First-principles data

When the band of the symmetric C-H stretch of CH3 bonded to Si (one mode per cell) at the reacting site after the step SiH3CH3(g) → SiH2CH3* + H* (at the two atoms of one dimer (bare Si and bare Si)) on (2×1) reconstruction of clean Si(001) (slab model with a cell area of 2.4 nm²) is calculated with GGA-PBEsol (remark: not checked against measurements; the product may have lower forms), the I_IR per cell (E ⊥ surface) is 0.0 km/mol.
We ran GGA-PBEsol on the band of the bend of OH bonded to three Mg (6 modes per cell) at the reacting site after the step O-H* + MoO2Cl2 → O-MoO2Cl* + HCl on hydroxylated MgO(111), with 13.1 bridging OH per nm² (slab model with a cell area of 0.9 nm²) (remark: not checked against measurements; the product may have lower forms; less sure, as it couples to atoms that were held; rough, from few k-points) and found that its infrared intensity per cell, sum of the two in-plane polarizations is 1200 km/mol.
When the band of the Si-O stretch of O bonded to Hf and Si (mixed with the Hf-O stretch of O bonded to Hf and Si; one mode per cell) at the reacting site after the step O-H* + HfCl4 → O-HfCl3* + HCl on SiO2 (amorphous, dried, strained and exposed Si sites, 1.4 free OH/nm²) (slab model with a cell area of 1.5 nm²) is calculated with r2SCAN+rVV10 (remark: not checked against measurements; one small patch, and a learned potential made the glass; the product may have lower forms), the I_IR per cell (E ⊥ surface) is 100 km/mol.
When the band of the O-H stretch of OH bonded to two In (one mode per cell) at the reacting site before the step O-H* + SiMe3(NMe2) → O-SiMe3* + HNMe2 on hydroxyl-bearing (111) face of In2O3 (bixbyite structure) with 3.4 OH per nm² in bridging sites (slab model with a cell area of 1.8 nm²) is calculated with GGA-PBEsol (remark: not checked against measurements), the I_IR per cell (E ⊥ surface) is 14 km/mol.
When the band of the bend of NH bonded to Al and Hf (mixed with the rock of NH2 bonded to Al; the lower in wavenumber of 2 such; one mode per cell) at the reacting site after the step N-H* + Hf(NMe2)4 → N-Hf(NMe2)3* + HNMe2 on AlN(10-10) surface with each top-layer Al capped by one NH2 and each top-layer N by one H (slab model with a cell area of 0.9 nm²) is calculated with r2SCAN+rVV10 (remark: not checked against measurements; noisy force constants; the product may have lower forms), the I_IR per cell (E ⊥ surface) is 4.5 km/mol.
When the band of the rock of CH3 bonded to C (mixed with the twist of CH2 bonded to C and Zn; wag of CH2 bonded to C and Zn; the lower in wavenumber of 2 such; 2 modes per cell) at the reacting site after the step O-H* + ZnEt2 → O-ZnEt* + C2H6 on hydroxylated monoclinic HfO2(-111) with terminal and bridging OH densities of 2.3 and 2.3 nm⁻² respectively (slab model with a cell area of 1.3 nm²) is calculated with r2SCAN+rVV10 (remark: not checked against measurements; the product may have lower forms), the I_IR per cell (E ⊥ surface) is 1.2 km/mol.
We ran rev-vdW-DF2 on the band of the O-H stretch of OH bonded to two Al (one mode per cell) at the reacting site after the step O-H* + Hf(MeCp)2Me(OMe) → O-Hf(MeCp)2(OMe)* + CH4 on hydroxylated α-Al2O3(0001) slab bearing 15.3 bridging OH per square nanometer of surface (slab model with a cell area of 1.4 nm²) (remark: not checked against measurements; the product may have lower forms) and found that its I_IR per cell (E ⊥ surface) is 22 km/mol.
When the band of the symmetric N-H stretch of weakly hydrogen-bonded NH2 bonded to Si (3 modes per cell) at the reacting site before the step N-H* + Si(nPr)Cl3 → N-Si(nPr)Cl2* + HCl on β-Si3N4(0001) with NH2 and NH coverages of 6.0 and 6.0 nm⁻² (slab model with a cell area of 1.5 nm²) is calculated with rev-vdW-DF2 (remark: not checked against measurements), the I_IR per cell (E ⊥ surface) is 0.1 km/mol.
When the band of the rock of CH3 bonded to N (the 2nd highest in wavenumber of 3 such; one mode per cell) at the reacting site before the step NMe2* + H* → HNMe2 (earlier: HNMe2 dissociates at a bond to H) on bare Ru(0001) (1.0 nm² cell) is calculated with rev-vdW-DF2 (remark: not checked against measurements), the I_IR per cell (E ⊥ surface) is 0.0 km/mol.
When the band of the Ge-H stretch of GeH bonded to three Ge (3 modes per cell) at the reacting site after the step Si2H6(g) → Si2H5* + H* (at two bonded surface atoms (bare Ge and bare Ge)) on otherwise H-covered Ge(110) (1.4 nm² cell) is calculated with GGA-PBEsol (remark: not checked against measurements; the product may have lower forms), the I_IR per cell (E ⊥ surface) is 35 km/mol.